Relaxed structures from a DFT study of the etch step (*Si)2SiF2 + Br(g) → (*Si)SiBrF2 + *Si• (Br• breaking the Si-Si back bond; once the site has reacted with 1 F2) on Si(100)-(2×1), with one F on each dimer atom

They can include metastable forms and reference structures, such as a clean host or a free molecule. Learned potentials proposed many of the starting structures, and made any amorphous part.

A slab (BrF10H16Si56, net moment 1 μB), relaxed in r2SCAN+rVV10 with the first 32 atoms held:
83
Lattice="10.8715 0 0 0 10.8715 0 0 0 25" pbc="T T F"
H 0.806 0.806 6.004
H 6.24 0.804 6
H 1.912 1.912 6.004
H 7.35 1.914 6
H 3.523 3.523 6.004
H 8.957 3.522 6
H 4.63 4.63 6.004
H 10.068 4.632 6
H 0.804 6.24 6
H 6.241 6.241 6.004
H 1.914 7.35 6
H 7.348 7.348 6.004
H 3.522 8.957 6
H 8.959 8.959 6.004
H 4.632 10.068 6
H 10.066 10.066 6.004
Si 0 0 6.927
Si 5.436 0 6.927
Si 2.718 2.718 6.927
Si 8.154 2.718 6.927
Si 0 5.436 6.927
Si 5.436 5.436 6.927
Si 2.718 8.154 6.927
Si 8.154 8.154 6.927
Si 4.077 1.359 8.286
Si 9.513 1.359 8.286
Si 1.359 4.077 8.286
Si 6.795 4.077 8.286
Si 4.077 6.795 8.286
Si 9.513 6.795 8.286
Si 1.359 9.513 8.286
Si 6.795 9.513 8.286
Si 5.461 2.687 9.649
Si 10.866 2.734 9.64
Si 8.159 5.428 9.637
Si 2.696 5.458 9.645
Si 0.009 8.14 9.642
Si 5.424 8.16 9.641
Si 2.737 10.867 9.636
Si 8.135 0.013 9.651
Si 4.083 4.079 10.927
Si 1.386 1.379 10.95
Si 9.508 4.083 11.026
Si 6.792 6.793 10.962
Si 4.076 9.513 11.029
Si 9.509 9.51 10.951
Si 6.788 1.336 11.088
Si 1.343 6.794 11.061
Si 0.02 0.01 12.251
Si 2.752 2.749 12.295
Si 5.425 5.422 12.289
Si 8.15 8.149 12.297
Si 8.173 2.731 12.421
Si 10.839 5.431 12.436
Si 2.711 8.187 12.414
Si 5.413 10.819 12.473
Si 4.1 6.768 13.648
Si 9.587 1.329 13.69
Si 3.994 1.363 13.734
Si 1.375 4.021 13.709
Si 6.758 4.123 13.712
Si 1.297 9.562 13.727
Si 9.461 6.844 13.758
Si 6.866 9.453 13.777
Si 0.487 2.22 14.94
Si 10.363 8.675 14.94
Si 8.71 10.415 14.916
Si 2.183 0.487 14.957
Si 5.558 2.567 14.996
Si 2.595 5.576 14.972
Si 7.721 5.825 14.998
F 6.648 1.474 15.423
F 1.517 6.641 15.486
Si 6.476 7.838 15.473
F 3.197 4.937 16.287
F 0.085 2.625 16.434
F 5.022 3.141 16.366
F 8.235 5.249 16.401
F 8.497 10.825 16.444
F 2.572 0.116 16.465
F 10.688 8.409 16.48
Br 4.565 8.062 16.624
F 7.543 8.276 16.61

A slab (BrF10H16Si56, net moment 1 μB), relaxed in r2SCAN+rVV10 with the first 32 atoms held:
83
Lattice="10.8715 0 0 0 10.8715 0 0 0 25" pbc="T T F"
H 0.806 0.806 6.004
H 6.24 0.804 6
H 1.912 1.912 6.004
H 7.35 1.914 6
H 3.523 3.523 6.004
H 8.957 3.522 6
H 4.63 4.63 6.004
H 10.068 4.632 6
H 0.804 6.24 6
H 6.241 6.241 6.004
H 1.914 7.35 6
H 7.348 7.348 6.004
H 3.522 8.957 6
H 8.959 8.959 6.004
H 4.632 10.068 6
H 10.066 10.066 6.004
Si 0 0 6.927
Si 5.436 0 6.927
Si 2.718 2.718 6.927
Si 8.154 2.718 6.927
Si 0 5.436 6.927
Si 5.436 5.436 6.927
Si 2.718 8.154 6.927
Si 8.154 8.154 6.927
Si 4.077 1.359 8.286
Si 9.513 1.359 8.286
Si 1.359 4.077 8.286
Si 6.795 4.077 8.286
Si 4.077 6.795 8.286
Si 9.513 6.795 8.286
Si 1.359 9.513 8.286
Si 6.795 9.513 8.286
Si 8.138 0.02 9.643
Si 5.461 2.704 9.643
Si 10.866 2.73 9.637
Si 2.7 5.462 9.645
Si 0.03 8.136 9.644
Si 5.417 8.158 9.646
Si 2.737 10.849 9.634
Si 8.138 5.43 9.651
Si 1.371 1.348 10.936
Si 4.078 4.082 10.93
Si 9.522 9.514 10.927
Si 9.516 4.085 11.018
Si 6.735 6.77 10.994
Si 4.079 9.509 11.045
Si 6.8 1.365 11.066
Si 1.385 6.814 11.079
Si 8.151 8.15 12.235
Si 0.006 0.004 12.274
Si 2.752 2.713 12.252
Si 8.188 2.735 12.424
Si 5.35 5.402 12.374
Si 10.864 5.44 12.404
Si 5.429 10.86 12.43
Si 2.739 8.193 12.487
Si 1.343 3.953 13.597
Si 9.577 1.328 13.728
Si 4.019 1.384 13.717
Si 6.796 4.135 13.723
Si 9.483 6.864 13.682
Si 6.889 9.494 13.688
Si 1.309 9.589 13.764
Si 4.132 6.828 13.851
Si 0.503 2.25 14.939
Si 7.719 5.943 14.911
Si 6.066 7.7 14.932
Si 10.345 8.67 14.91
Si 8.674 10.386 14.917
Si 2.205 0.538 14.961
Si 5.556 2.613 14.996
F 1.201 6.278 15.297
F 6.604 1.521 15.521
Si 2.751 6.312 15.695
F 4.943 3.258 16.304
F 0.106 2.682 16.427
F 8.105 5.556 16.416
F 2.608 0.228 16.481
F 3.006 4.958 16.459
F 5.896 8.096 16.475
F 10.595 8.319 16.452
F 8.372 10.657 16.463
Br 2.898 7.976 17.101

A slab (BrF10H16Si56), relaxed in r2SCAN+rVV10 with the first 32 atoms held:
83
Lattice="10.8715 0 0 0 10.8715 0 0 0 25" pbc="T T F"
H 0.806 0.806 6.004
H 6.24 0.804 6
H 1.912 1.912 6.004
H 7.35 1.914 6
H 3.523 3.523 6.004
H 8.957 3.522 6
H 4.63 4.63 6.004
H 10.068 4.632 6
H 0.804 6.24 6
H 6.241 6.241 6.004
H 1.914 7.35 6
H 7.348 7.348 6.004
H 3.522 8.957 6
H 8.959 8.959 6.004
H 4.632 10.068 6
H 10.066 10.066 6.004
Si 0 0 6.927
Si 5.436 0 6.927
Si 2.718 2.718 6.927
Si 8.154 2.718 6.927
Si 0 5.436 6.927
Si 5.436 5.436 6.927
Si 2.718 8.154 6.927
Si 8.154 8.154 6.927
Si 4.077 1.359 8.286
Si 9.513 1.359 8.286
Si 1.359 4.077 8.286
Si 6.795 4.077 8.286
Si 4.077 6.795 8.286
Si 9.513 6.795 8.286
Si 1.359 9.513 8.286
Si 6.795 9.513 8.286
Si 8.139 0.014 9.648
Si 5.46 2.694 9.649
Si 10.863 2.728 9.637
Si 8.159 5.42 9.644
Si 2.695 5.462 9.647
Si 5.42 8.159 9.638
Si 2.731 10.866 9.643
Si 0.018 8.141 9.65
Si 4.075 4.074 10.925
Si 1.365 1.37 10.958
Si 9.511 4.068 11.03
Si 6.772 6.777 10.955
Si 4.087 9.518 11.03
Si 9.516 9.517 10.95
Si 6.8 1.355 11.076
Si 1.366 6.811 11.077
Si 0.013 0.005 12.29
Si 2.74 2.73 12.291
Si 5.406 5.402 12.298
Si 8.135 8.151 12.26
Si 10.852 5.425 12.42
Si 8.188 2.713 12.451
Si 2.748 8.195 12.456
Si 5.413 10.855 12.456
Si 3.951 1.335 13.716
Si 1.401 4.04 13.702
Si 6.763 4.111 13.716
Si 4.17 6.798 13.733
Si 9.448 6.829 13.692
Si 6.863 9.476 13.74
Si 9.593 1.313 13.765
Si 1.319 9.574 13.75
Si 7.667 5.925 14.944
Si 10.337 8.626 14.924
Si 8.682 10.36 14.95
Si 0.481 2.324 14.998
Si 5.515 2.537 14.984
Si 2.605 5.589 14.988
Si 5.984 7.667 14.964
Si 1.823 0.345 15.404
F 1.52 6.678 15.433
F 6.617 1.476 15.455
F 4.972 3.18 16.321
F 3.156 4.997 16.346
F 10.834 2.885 16.405
F 8.074 5.523 16.436
F 10.558 8.216 16.449
F 5.599 8.015 16.478
F 8.359 10.631 16.489
F 0.687 10.779 16.498
Br 3.619 10.827 16.709

A slab (BrF10H16Si56, net moment 1 μB), relaxed in r2SCAN+rVV10 with the first 32 atoms held:
83
Lattice="10.8715 0 0 0 10.8715 0 0 0 25" pbc="T T F"
H 0.806 0.806 6.004
H 6.24 0.804 6
H 1.912 1.912 6.004
H 7.35 1.914 6
H 3.523 3.523 6.004
H 8.957 3.522 6
H 4.63 4.63 6.004
H 10.068 4.632 6
H 0.804 6.24 6
H 6.241 6.241 6.004
H 1.914 7.35 6
H 7.348 7.348 6.004
H 3.522 8.957 6
H 8.959 8.959 6.004
H 4.632 10.068 6
H 10.066 10.066 6.004
Si 0 0 6.927
Si 5.436 0 6.927
Si 2.718 2.718 6.927
Si 8.154 2.718 6.927
Si 0 5.436 6.927
Si 5.436 5.436 6.927
Si 2.718 8.154 6.927
Si 8.154 8.154 6.927
Si 4.077 1.359 8.286
Si 9.513 1.359 8.286
Si 1.359 4.077 8.286
Si 6.795 4.077 8.286
Si 4.077 6.795 8.286
Si 9.513 6.795 8.286
Si 1.359 9.513 8.286
Si 6.795 9.513 8.286
Si 8.144 0.014 9.643
Si 5.458 2.695 9.645
Si 10.866 2.726 9.637
Si 8.16 5.42 9.64
Si 2.693 5.466 9.649
Si 5.417 8.158 9.636
Si 2.73 10.865 9.641
Si 0.019 8.14 9.65
Si 4.072 4.074 10.926
Si 1.362 1.361 10.962
Si 9.516 4.07 11.026
Si 6.769 6.774 10.951
Si 4.078 9.513 11.029
Si 9.516 9.515 10.951
Si 6.809 1.359 11.063
Si 1.366 6.817 11.087
Si 0.005 0.004 12.297
Si 2.73 2.732 12.288
Si 5.403 5.404 12.295
Si 8.134 8.144 12.252
Si 8.186 2.722 12.438
Si 10.851 5.423 12.42
Si 5.44 10.84 12.418
Si 2.74 8.205 12.47
Si 4.045 1.383 13.655
Si 1.395 4.032 13.709
Si 6.777 4.13 13.712
Si 4.16 6.791 13.732
Si 9.438 6.824 13.691
Si 6.858 9.464 13.728
Si 9.567 1.309 13.759
Si 1.288 9.569 13.776
Si 7.666 5.933 14.941
Si 10.318 8.609 14.917
Si 8.665 10.349 14.941
Si 0.438 2.328 14.998
Si 5.558 2.571 14.976
Si 2.599 5.584 14.993
Si 5.971 7.666 14.956
F 1.514 6.674 15.436
Si 1.69 0.316 15.465
F 6.641 1.501 15.47
F 4.973 3.2 16.303
F 10.796 2.901 16.401
F 3.148 4.998 16.354
F 8.068 5.53 16.435
F 10.533 8.2 16.444
F 5.581 8.035 16.464
F 8.34 10.614 16.481
Br 3.593 0.075 16.629
F 0.617 10.754 16.598

A slab (BrF10H16Si56, net moment 1 μB), relaxed in r2SCAN+rVV10 with the first 32 atoms held:
83
Lattice="10.8715 0 0 0 10.8715 0 0 0 25" pbc="T T F"
H 0.806 0.806 6.004
H 6.24 0.804 6
H 1.912 1.912 6.004
H 7.35 1.914 6
H 3.523 3.523 6.004
H 8.957 3.522 6
H 4.63 4.63 6.004
H 10.068 4.632 6
H 0.804 6.24 6
H 6.241 6.241 6.004
H 1.914 7.35 6
H 7.348 7.348 6.004
H 3.522 8.957 6
H 8.959 8.959 6.004
H 4.632 10.068 6
H 10.066 10.066 6.004
Si 0 0 6.927
Si 5.436 0 6.927
Si 2.718 2.718 6.927
Si 8.154 2.718 6.927
Si 0 5.436 6.927
Si 5.436 5.436 6.927
Si 2.718 8.154 6.927
Si 8.154 8.154 6.927
Si 4.077 1.359 8.286
Si 9.513 1.359 8.286
Si 1.359 4.077 8.286
Si 6.795 4.077 8.286
Si 4.077 6.795 8.286
Si 9.513 6.795 8.286
Si 1.359 9.513 8.286
Si 6.795 9.513 8.286
Si 8.136 0.019 9.647
Si 5.455 2.702 9.642
Si 10.866 2.73 9.639
Si 8.148 5.424 9.634
Si 2.7 5.459 9.649
Si 0.03 8.132 9.647
Si 5.419 8.16 9.643
Si 2.733 10.858 9.64
Si 4.082 4.083 10.939
Si 9.518 9.509 10.93
Si 1.376 1.367 10.954
Si 9.498 4.078 11.014
Si 6.763 6.769 10.961
Si 4.077 9.51 11.042
Si 6.793 1.366 11.066
Si 1.377 6.803 11.088
Si 8.133 8.144 12.245
Si 2.742 2.742 12.286
Si 5.408 5.407 12.329
Si 0.01 10.868 12.263
Si 8.177 2.729 12.431
Si 10.822 5.436 12.404
Si 5.414 10.863 12.434
Si 2.752 8.182 12.482
Si 9.555 1.291 13.712
Si 4.012 1.39 13.735
Si 1.315 3.993 13.664
Si 6.804 4.146 13.741
Si 9.467 6.884 13.706
Si 6.884 9.499 13.66
Si 1.313 9.578 13.748
Si 4.137 6.747 13.786
Si 0.463 2.207 14.936
Si 10.363 8.678 14.925
Si 8.658 10.359 14.922
Si 2.198 0.513 14.961
Si 5.579 2.594 15.008
Si 2.509 5.502 14.967
Si 7.778 5.909 14.995
F 1.468 6.624 15.449
F 6.657 1.492 15.451
Si 5.748 7.131 15.489
F 2.971 4.786 16.298
F 0.075 2.637 16.426
F 5 3.153 16.366
F 8.341 5.378 16.396
F 2.581 0.147 16.472
F 10.628 8.368 16.47
F 8.408 10.683 16.466
F 5.3 6.084 16.626
Br 5.523 9.06 16.6

A slab (BrF10H16Si56, net moment 1 μB), relaxed in r2SCAN+rVV10 with the first 32 atoms held:
83
Lattice="10.8715 0 0 0 10.8715 0 0 0 25" pbc="T T F"
H 0.806 0.806 6.004
H 6.24 0.804 6
H 1.912 1.912 6.004
H 7.35 1.914 6
H 3.523 3.523 6.004
H 8.957 3.522 6
H 4.63 4.63 6.004
H 10.068 4.632 6
H 0.804 6.24 6
H 6.241 6.241 6.004
H 1.914 7.35 6
H 7.348 7.348 6.004
H 3.522 8.957 6
H 8.959 8.959 6.004
H 4.632 10.068 6
H 10.066 10.066 6.004
Si 0 0 6.927
Si 5.436 0 6.927
Si 2.718 2.718 6.927
Si 8.154 2.718 6.927
Si 0 5.436 6.927
Si 5.436 5.436 6.927
Si 2.718 8.154 6.927
Si 8.154 8.154 6.927
Si 4.077 1.359 8.286
Si 9.513 1.359 8.286
Si 1.359 4.077 8.286
Si 6.795 4.077 8.286
Si 4.077 6.795 8.286
Si 9.513 6.795 8.286
Si 1.359 9.513 8.286
Si 6.795 9.513 8.286
Si 8.138 0.02 9.64
Si 5.458 2.707 9.64
Si 10.858 2.738 9.641
Si 2.7 5.459 9.646
Si 0.032 8.13 9.639
Si 5.421 8.155 9.647
Si 2.735 10.851 9.633
Si 8.143 5.429 9.655
Si 1.368 1.357 10.93
Si 4.076 4.077 10.935
Si 9.524 9.508 10.915
Si 9.516 4.094 11.042
Si 6.744 6.77 11
Si 4.075 9.502 11.037
Si 6.803 1.375 11.057
Si 1.374 6.803 11.078
Si 8.176 8.142 12.242
Si 0.003 0.001 12.253
Si 2.741 2.716 12.256
Si 8.176 2.742 12.44
Si 0.001 5.44 12.444
Si 5.365 5.39 12.374
Si 5.437 10.859 12.401
Si 2.728 8.179 12.471
Si 1.37 3.968 13.646
Si 9.583 1.328 13.709
Si 4.021 1.359 13.686
Si 9.486 6.863 13.733
Si 6.904 9.511 13.657
Si 1.303 9.583 13.735
Si 6.788 4.136 13.759
Si 4.127 6.816 13.816
Si 2.219 0.505 14.94
Si 0.515 2.216 14.921
Si 7.682 5.975 14.945
Si 6.033 7.752 14.895
Si 10.356 8.698 14.928
Si 8.665 10.41 14.907
Si 5.358 2.753 14.999
F 4.384 3.64 15.9
Si 3.129 6.574 15.941
F 6.232 1.856 15.98
F 2.816 8.107 16.228
F 2.623 0.165 16.449
F 0.086 2.59 16.419
F 5.724 8.241 16.391
F 8.289 10.743 16.424
Br 1.257 5.531 16.465
F 8.064 5.602 16.455
F 10.673 8.395 16.468
F 4.192 6.092 17

A slab (BrF10H16Si56, net moment 1 μB), relaxed in r2SCAN+rVV10 with the first 32 atoms held:
83
Lattice="10.8715 0 0 0 10.8715 0 0 0 25" pbc="T T F"
H 0.806 0.806 6.004
H 6.24 0.804 6
H 1.912 1.912 6.004
H 7.35 1.914 6
H 3.523 3.523 6.004
H 8.957 3.522 6
H 4.63 4.63 6.004
H 10.068 4.632 6
H 0.804 6.24 6
H 6.241 6.241 6.004
H 1.914 7.35 6
H 7.348 7.348 6.004
H 3.522 8.957 6
H 8.959 8.959 6.004
H 4.632 10.068 6
H 10.066 10.066 6.004
Si 0 0 6.927
Si 5.436 0 6.927
Si 2.718 2.718 6.927
Si 8.154 2.718 6.927
Si 0 5.436 6.927
Si 5.436 5.436 6.927
Si 2.718 8.154 6.927
Si 8.154 8.154 6.927
Si 4.077 1.359 8.286
Si 9.513 1.359 8.286
Si 1.359 4.077 8.286
Si 6.795 4.077 8.286
Si 4.077 6.795 8.286
Si 9.513 6.795 8.286
Si 1.359 9.513 8.286
Si 6.795 9.513 8.286
Si 8.134 0.016 9.642
Si 0.001 2.73 9.644
Si 5.452 2.691 9.641
Si 8.172 5.418 9.631
Si 2.693 5.456 9.645
Si 0.018 8.128 9.644
Si 5.417 8.164 9.638
Si 2.726 0.011 9.657
Si 4.082 4.081 10.925
Si 6.8 6.789 10.93
Si 9.516 9.511 10.93
Si 1.386 1.414 11.002
Si 9.518 4.07 11.028
Si 4.062 9.503 11.037
Si 6.782 1.346 11.066
Si 1.344 6.778 11.077
Si 5.439 5.413 12.254
Si 8.144 8.156 12.261
Si 0.01 10.868 12.257
Si 8.176 2.713 12.411
Si 2.774 2.798 12.366
Si 2.712 8.151 12.438
Si 5.413 10.836 12.44
Si 10.831 5.416 12.457
Si 4.182 6.777 13.64
Si 9.516 1.253 13.7
Si 4.017 1.363 13.744
Si 6.796 4.136 13.68
Si 9.434 6.847 13.73
Si 6.816 9.432 13.735
Si 1.295 9.543 13.724
Si 1.331 4.017 13.8
Si 2.187 0.468 14.942
Si 0.427 2.132 14.913
Si 7.64 5.934 14.947
Si 5.912 7.622 14.946
Si 10.346 8.655 14.919
Si 8.627 10.335 14.927
Si 5.534 2.657 14.971
F 1.93 6.829 15.505
F 6.57 1.636 15.636
Si 1.486 5.317 15.762
F 10.797 5.432 16.065
F 4.847 3.432 16.174
F 0.033 2.497 16.425
F 5.506 8.023 16.441
F 2.571 0.104 16.454
F 7.979 5.52 16.453
F 10.676 8.339 16.454
F 8.346 10.655 16.467
Br 2.451 4.634 17.579

A slab (BrF10H16Si56, net moment 1 μB), relaxed in r2SCAN+rVV10 with the first 32 atoms held:
83
Lattice="10.8715 0 0 0 10.8715 0 0 0 25" pbc="T T F"
H 0.806 0.806 6.004
H 6.24 0.804 6
H 1.912 1.912 6.004
H 7.35 1.914 6
H 3.523 3.523 6.004
H 8.957 3.522 6
H 4.63 4.63 6.004
H 10.068 4.632 6
H 0.804 6.24 6
H 6.241 6.241 6.004
H 1.914 7.35 6
H 7.348 7.348 6.004
H 3.522 8.957 6
H 8.959 8.959 6.004
H 4.632 10.068 6
H 10.066 10.066 6.004
Si 0 0 6.927
Si 5.436 0 6.927
Si 2.718 2.718 6.927
Si 8.154 2.718 6.927
Si 0 5.436 6.927
Si 5.436 5.436 6.927
Si 2.718 8.154 6.927
Si 8.154 8.154 6.927
Si 4.077 1.359 8.286
Si 9.513 1.359 8.286
Si 1.359 4.077 8.286
Si 6.795 4.077 8.286
Si 4.077 6.795 8.286
Si 9.513 6.795 8.286
Si 1.359 9.513 8.286
Si 6.795 9.513 8.286
Si 8.133 0.016 9.641
Si -0.001 2.732 9.647
Si 5.447 2.696 9.64
Si 8.174 5.419 9.633
Si 2.695 5.453 9.646
Si 0.023 8.122 9.639
Si 5.416 8.167 9.642
Si 2.725 0.011 9.655
Si 4.076 4.078 10.935
Si 6.796 6.786 10.931
Si 9.517 9.501 10.915
Si 1.384 1.41 11
Si 9.524 4.079 11.037
Si 4.059 9.509 11.042
Si 6.778 1.35 11.057
Si 1.35 6.78 11.078
Si 0.011 10.849 12.241
Si 5.435 5.414 12.258
Si 8.152 8.151 12.252
Si 8.166 2.717 12.401
Si 2.763 2.789 12.374
Si 2.714 8.152 12.445
Si 5.411 10.85 12.44
Si 10.846 5.426 12.471
Si 9.513 1.248 13.656
Si 6.794 4.132 13.685
Si 4.179 6.778 13.652
Si 9.442 6.851 13.735
Si 6.825 9.442 13.709
Si 1.29 9.539 13.732
Si 4.017 1.367 13.759
Si 1.337 4.027 13.815
Si 2.177 0.471 14.944
Si 0.399 2.12 14.894
Si 7.647 5.935 14.939
Si 5.935 7.638 14.919
Si 10.328 8.669 14.928
Si 8.615 10.359 14.908
Si 5.401 2.796 14.999
F 4.516 3.771 15.902
Si 1.581 5.021 15.941
F 6.298 1.92 15.979
F 0.049 5.338 16.229
F 10.78 2.431 16.388
F 7.988 5.531 16.448
F 5.565 8.069 16.418
F 8.283 10.737 16.424
F 2.55 0.089 16.454
Br 2.63 6.889 16.469
F 10.634 8.351 16.468
F 2.062 3.953 16.996

A slab (BrF10H16Si56, net moment 1 μB), relaxed in r2SCAN+rVV10 with the first 32 atoms held:
83
Lattice="10.8715 0 0 0 10.8715 0 0 0 25" pbc="T T F"
H 0.806 0.806 6.004
H 6.24 0.804 6
H 1.912 1.912 6.004
H 7.35 1.914 6
H 3.523 3.523 6.004
H 8.957 3.522 6
H 4.63 4.63 6.004
H 10.068 4.632 6
H 0.804 6.24 6
H 6.241 6.241 6.004
H 1.914 7.35 6
H 7.348 7.348 6.004
H 3.522 8.957 6
H 8.959 8.959 6.004
H 4.632 10.068 6
H 10.066 10.066 6.004
Si 0 0 6.927
Si 5.436 0 6.927
Si 2.718 2.718 6.927
Si 8.154 2.718 6.927
Si 0 5.436 6.927
Si 5.436 5.436 6.927
Si 2.718 8.154 6.927
Si 8.154 8.154 6.927
Si 4.077 1.359 8.286
Si 9.513 1.359 8.286
Si 1.359 4.077 8.286
Si 6.795 4.077 8.286
Si 4.077 6.795 8.286
Si 9.513 6.795 8.286
Si 1.359 9.513 8.286
Si 6.795 9.513 8.286
Si 8.134 0.016 9.643
Si 5.45 2.693 9.643
Si 10.867 2.737 9.646
Si 8.177 5.417 9.634
Si 2.691 5.454 9.644
Si 0.018 8.124 9.645
Si 5.424 8.159 9.637
Si 2.723 0.016 9.651
Si 4.072 4.076 10.929
Si 6.806 6.784 10.936
Si 9.512 9.504 10.928
Si 1.384 1.419 10.994
Si 9.517 4.075 11.046
Si 4.068 9.51 11.017
Si 6.789 1.353 11.065
Si 1.339 6.768 11.079
Si 0.004 0.004 12.236
Si 5.441 5.401 12.252
Si 8.151 8.148 12.275
Si 8.167 2.725 12.43
Si 2.753 2.804 12.374
Si 2.711 8.162 12.404
Si 5.419 10.838 12.423
Si 10.833 5.415 12.489
Si 4.203 6.815 13.594
Si 9.531 1.265 13.691
Si 4.02 1.357 13.722
Si 6.77 4.134 13.716
Si 6.826 9.448 13.727
Si 1.289 9.544 13.683
Si 9.436 6.844 13.767
Si 1.328 4.022 13.852
Si 2.212 0.434 14.911
Si 0.457 2.088 14.933
Si 5.904 7.652 14.938
Si 10.355 8.681 14.912
Si 8.637 10.351 14.918
Si 5.537 2.602 14.994
Si 7.612 5.948 14.96
F 1.876 6.955 15.297
F 6.626 1.56 15.536
Si 1.834 5.406 15.697
F 4.88 3.228 16.291
F 2.6 0.049 16.415
F 5.472 8.05 16.426
F 0.065 2.259 16.477
F 3.178 5.155 16.477
F 7.914 5.544 16.482
F 10.709 8.435 16.454
F 8.363 10.654 16.463
Br 0.152 5.263 17.081
